Simulation summary

HSE12s predicts that the (101) surface of Ti2Ru3Ga (P4/mmm) (11.5 Å film) has a calculated VBM–CBM gap of 0.00 eV.

HSE06 gives the (100) surface of BaCo2Ga5 (Immm) (10.1 Å film) a calculated VBM–CBM gap of 0.00 eV.

HSE12s gives a Ti3Ru(010) slab (Cmcm) (8.8 Å film) a calculated VBM–CBM gap of 0.00 eV.

HSE12s gives the (100) surface of WV2O6 (P42/mnm) (4.6 Å film) a calculated VBM–CBM gap of 2.92 eV.

HSE06 predicts that Ni3Al2AgCu9 (Cm) has a calculated VBM–CBM gap of 0.00 eV.

PBEsol+DMFT gives Ti3Co3Ni2Al2 (C2/m) a calculated VBM–CBM gap of 0.00 eV.

r2SCAN predicts that the (100) surface of Ti4Fe (I4/m) (3.5 Å film) has a calculated VBM–CBM gap of 0.00 eV.

HSE06 gives the (110) surface of Cu7Al3 (C2/m) (10.7 Å film) a calculated VBM–CBM gap of 0.00 eV.

HSE06 gives the (110) surface of TaNbCo (Fmmm) (6.4 Å film) a calculated VBM–CBM gap of 0.00 eV.

r2SCAN gives a ZrMo2B4(100) slab (Immm) (7.8 Å film) a calculated VBM–CBM gap of 0.00 eV.

PBEsol+DMFT gives a Rh2In2Sn(10-10) slab (P-3m1) (3.8 Å film) a calculated VBM–CBM gap of 0.00 eV.

HISS gives a Fe2Ir(100) slab (C2/m) (12.5 Å film) a calculated VBM–CBM gap of 0.00 eV.

HSE06 predicts that a (100)-oriented slab of Ca4Sb2N (about 10 Å thick (on the ordered crystal's own axes), with Sr for the outermost Ca) has a calculated VBM–CBM gap of 0.00 eV.

HSE03 predicts that the (11-20) surface of Sc4RhAu2Ag (R-3m) (11.8 Å film) has a calculated VBM–CBM gap of 0.00 eV.

HSE06 predicts that Zr6In2N (Fm-3m) has a calculated VBM–CBM gap of 0.00 eV.

r2SCAN predicts that the (110) surface of Ta2Nb5 (I4/mmm) (4.6 Å film) has a calculated VBM–CBM gap of 0.00 eV.